DFT results

Calculations on single Zr atom on free-standing graphene with a six-atom vacancy (one ring removed) whose 6 edge atoms are substituted by N with HSE06+rVV10 on r2SCAN+rVV10 geometries (remark: the same calculation in r2SCAN+rVV10 missed its lab check) yield a depth of the deepest binding site below the free-atom energy (positive if bound) of 7.98 eV and a ΔE_min (ref. adatom on pristine sheet) of -5.97 eV.
Calculations on one cobalt atom on an unsupported InSe monolayer with one selenium vacancy on the upper side with HSE06+rVV10 on r2SCAN+rVV10 geometries (remark: the same calculation in r2SCAN+rVV10 missed its lab check) yield a depth of the deepest binding site below the free-atom energy (positive if bound) of 3.25 eV and a penetration transition-state energy vs. free atom of -1.58 eV.
Calculations on one Cr atom on a free-standing graphene monolayer with a divacancy and 4 substitutional O at its rim with HSE06+rVV10 on r2SCAN+rVV10 geometries (remark: the same calculation in r2SCAN+rVV10 missed its lab check) yield a depth of the deepest binding site below the free-atom energy (positive if bound) of 1.15 eV and a ΔE_min (ref. adatom on pristine sheet) of -0.89 eV.
With PBEsol on rescaled r2SCAN geometries, we obtain for the Ru-Cl pair (Ru on Cu's site and Cl on Cu's site) in Cu (Fm-3m) (108-site supercell, 3.86 Å apart, on lattice sites 3.57 Å apart, sharing 4 host neighbours) (remark: the same calculation in r2SCAN missed its lab check on indium's pairs in Cu and Ag; the interaction reaches far, so further shells and periodic images may matter; may not be converged with the k-mesh) a pair binding energy (positive when binding is favorable) of -0.035 eV.
With HSE06+rVV10 on r2SCAN+rVV10 geometries, we obtain for Sb on free-standing divacancy graphene (remark: the same calculation in r2SCAN+rVV10 missed its lab check) a depth of the deepest binding site below the free-atom energy (positive if bound) of 4.37 eV, a penetration transition-state energy vs. free atom of -3.59 eV, a ΔE_min (ref. adatom on pristine sheet) of -4.18 eV and a saddle-point energy for permeation through the sheet, relative to an adatom on the pristine sheet of -3.40 eV.
Calculations on one Na adatom on free-standing graphene with an isolated C vacancy at a biaxial tensile strain of 6% with HSE06+rVV10 on r2SCAN+rVV10 geometries (remark: the same calculation in r2SCAN+rVV10 missed its lab check) yield a depth of the deepest binding site below the free-atom energy (positive if bound) of 2.62 eV and a ΔE_min (ref. adatom on pristine sheet) of -1.26 eV.
With RPBE on r2SCAN+rVV10 geometries, we obtain for an Al atom adsorbed on free-standing defective graphene with a tetravacancy, one C and its first-neighbour shell being absent (remark: the same calculation in r2SCAN+rVV10 missed its lab check) a depth of the deepest binding site below the free-atom energy (positive if bound) of 1.00 eV, a penetration transition-state energy vs. free atom of -1.23 eV, a ΔE_min (ref. adatom on pristine sheet) of -0.35 eV and a saddle-point energy for permeation through the sheet, relative to an adatom on the pristine sheet of -0.58 eV.
Calculations on one Mn atom on substrate-free monolayer 1H-WS2 with a W-centred vacancy complex that includes all six S neighbours, three from each face with HSE06+rVV10 on r2SCAN+rVV10 geometries (remark: the same calculation in r2SCAN+rVV10 missed its lab check; the empty opening is metastable) yield a depth of the deepest binding site below the free-atom energy (positive if bound) of 5.63 eV and a ΔE_min (ref. adatom on pristine sheet) of -5.30 eV.
Calculations on lone Au atom on a substrate-free h-BN monolayer having a single vacancy at an B site with HSE06+rVV10 on r2SCAN+rVV10 geometries (remark: the same calculation in r2SCAN+rVV10 missed its lab check) yield a depth of the deepest binding site below the free-atom energy (positive if bound) of 3.84 eV, a penetration transition-state energy vs. free atom of -3.01 eV, a ΔE_min (ref. adatom on pristine sheet) of -3.52 eV and a saddle-point energy for permeation through the sheet, relative to an adatom on the pristine sheet of -2.69 eV.
Calculations on one Ti atom on unsupported monolayer h-BN with a di-vacancy defect with rev-vdW-DF2 on r2SCAN+rVV10 geometries (remark: the same calculation in r2SCAN+rVV10 missed its lab check) yield a depth of the deepest binding site below the free-atom energy (positive if bound) of 8.79 eV, a penetration transition-state energy vs. free atom of -8.15 eV, a ΔE_min (ref. adatom on pristine sheet) of -7.88 eV and a saddle-point energy for permeation through the sheet, relative to an adatom on the pristine sheet of -7.24 eV.
With r2SCAN+rVV10, we obtain for one Cd atom on free-standing monolayer 1T-PtSe2 with one Se vacancy in the upper face (remark: this method missed its lab check) a depth of the deepest binding site below the free-atom energy (positive if bound) of 1.54 eV, a penetration transition-state energy vs. free atom of 0.44 eV, an adsorption energy at the most stable site relative to bulk Cd, negative if more stable than the bulk of -0.21 eV, a transition-state energy for passing through the sheet, relative to bulk Cd of 1.77 eV, a ΔE_min (ref. adatom on pristine sheet) of -1.25 eV and a saddle-point energy for permeation through the sheet, relative to an adatom on the pristine sheet of 0.73 eV.
With HSE06+rVV10 on r2SCAN+rVV10 geometries, we obtain for one Co atom on free-standing monolayer 1H-WS2 with one S vacancy in the upper face (remark: the same calculation in r2SCAN+rVV10 missed its lab check) a depth of the deepest binding site below the free-atom energy (positive if bound) of 3.13 eV, a penetration transition-state energy vs. free atom of 1.74 eV, a ΔE_min (ref. adatom on pristine sheet) of -2.00 eV and a saddle-point energy for permeation through the sheet, relative to an adatom on the pristine sheet of 2.87 eV.